DFT results

SnCuPtMg (F-43m) by DFT (PBEsol) => formation energy -0.4 eV per atom
AlLiC (F-43m) by PET-OMat-S+D3(BJ) (machine-learned potential) => formation energy -0.2 eV per atom
ordered Ba0.5Ca0.5ZnAg (P-3m1) by DFT (LDA) => formation energy -0.2 eV per atom
ZnRu2W (Fm-3m) by DFT (PBEsol) => formation energy -0.1 eV per atom
NaSrBa2 (P4mm) by DFT (r2SCAN) => formation energy 0.0 eV per atom
Co2Ru3W (P-6m2) by r2SCAN+rVV10 => formation energy 0.2 eV per atom
SnMoW6 (Pm-3) by MS1 => formation energy 0.3 eV per atom
CaAg2Se4 (I41/a) by r2SCAN+D3(BJ) => formation energy -0.6 eV per atom
ordered Sc0.25In0.25Al0.5N (C2/m) by PET-OMat-S+D3(BJ) (machine-learned potential) => formation energy -1.1 eV per atom
RhNaCs2Cl6 (Fm-3m) by PET-MAD-S 1.6 (machine-learned potential) => formation energy -1.7 eV per atom
HfPdCuSn (F-43m) by r2SCAN+SOC => formation energy -0.4 eV per atom
Al6AsN5 (P31m) by DFT (r2SCAN) => formation energy -1.3 eV per atom
ordered Li0.5Rb0.5NaS (P4mm) by SOGGA11 => formation energy -0.7 eV per atom
TlBaS6I (P-6m2) by DFT (PBEsol) => formation energy -0.6 eV per atom
MoNbGe2 (Imm2) by r2SCAN-L => formation energy -0.1 eV per atom
NaMnSe2 (I-4m2) by MACE-MPA-0 (machine-learned potential) => formation energy -0.6 eV per atom
Ba4PBr5 (Immm) by DFT (PBEsol) => formation energy -2.1 eV per atom
Rh2CoY2Ge (C2/m) by WC (remark: doubtful: it includes the strain energy of another functional's geometry) => formation energy -0.7 eV per atom
CdZr (P4/nmm) by vdW-DF-cx (remark: doubtful: it includes the strain energy of another functional's geometry) => formation energy -0.1 eV per atom
Li2TeO3 (P321) by DFT (PBEsol) => formation energy -1.5 eV per atom
GaHg2CuSe3S (Cm) by hybrid DFT (HSE06) => formation energy -0.5 eV per atom
Ag2GeS2Te (Imm2) by DFT (r2SCAN) => formation energy -0.2 eV per atom
ordered Ba0.5Sr0.5PdAs (P-3m1) by DFT (r2SCAN) => formation energy -1.1 eV per atom
CdSnS2 (P-3m1) by rSCAN (remark: doubtful: it includes the strain energy of another functional's geometry) => formation energy -0.5 eV per atom
Ag3TiRh4 (P4/mmm) by vdW-DF (remark: doubtful: it includes the strain energy of another functional's geometry) => formation energy 0.0 eV per atom
BeSiSb2 (I-42d) by AM05 => formation energy 0.1 eV per atom
Ga2CdPt2 (P-3m1) by TM (remark: doubtful: the cell isn't fully relaxed) => formation energy -0.4 eV per atom
SnGa3CN3 (Pm) by DFT (r2SCAN) => formation energy -0.2 eV per atom
TaCs2SI5 (I4mm) by DFT (PBEsol) => formation energy -1.2 eV per atom
AgAuNb (Cmme) by SevenNet-0 (machine-learned potential) (remark: doubtful: it relaxed to a cell whose proportions differ from the given one's by over 8%) => formation energy -0.1 eV per atom
Mo7Nb (P4/mmm) by PET-OMat-S (machine-learned potential) => formation energy 0.0 eV per atom
InAl2Sb3 (Pmn21) by PET-OMAD-S (machine-learned potential) => formation energy -0.1 eV per atom